Computed values

Crystal & System & Theory & Remark & Result \\
\hline
Sb(H$_3$SiO$_4$)(OH)$_2$(aq) + H$_2$O = Sb(H$_2$SiO$_4$)(OH)$_2$(H$_2$O)⁻ + H⁺ & ligand, in any protonation state: silicate & PBE0-D3(BJ)/SMD//B3LYP-D4 with 12 explicit outer waters & the same calculation in ωB97M-V/SMD missed its lab check; the method's mean absolute error on like measurements is 2.2 log units & dissociation constant (pKa, 25 °C) 8.8 \\
InGaZnO$_4$ (R3m) containing 1.4×10²¹ cm⁻³ of P_Zn defects (11.1% of Zn sites) & gallium and zinc occupying different crystal layers, neutral dopant superlattice, r2SCAN cell parameters of the undoped host, site symmetry m (C$_s$), SOC excluded & LAK on r2SCAN geometries & not checked against measurements; the host is distorted throughout the cell; another form is close in energy, and other methods may prefer it & dopant-induced shift of the lowest CBM sublevel -0.968 eV; spectral weight of the lowest CBM-derived level 29 %; dopant-induced shift of the second-lowest CBM sublevel 0.292 eV; spectral weight of the first excited sublevel of the split conduction band minimum (CBM) 66 % \\